{"formula": "(110)-oriented AlCu2Ti surface", "sg": "No. 225", "case": "6.3 Å thick film", "xc": "HISS", "DOS within ~0.2 eV of EF [states/eV per atom]": 0.525}